Calculations on Li$_2$TiS$_3$ (C2/m, No. 12) with DFT-PBE yield a total magnetic moment per atom of 0.00 μB per atom.
With DFT-r2SCAN, we obtain for Gd2CuAgGe2 (Pmn21) a total magnetic moment per atom of 0.00 μB per atom.
Calculations on Cs$_2$IrF$_6$ (caesium hexafluoroiridate(IV)) (P$\bar{3}$m1, No. 164) with DFT-r2SCAN (remark: the magnetic order is undecided) yield a total magnetic moment per atom of 0.00 μB per atom.
With r2SCAN+U, we obtain for AgFePt$_2$O$_6$ (Cmmm, No. 65) a total magnetic moment per atom of 0.30 μB per atom.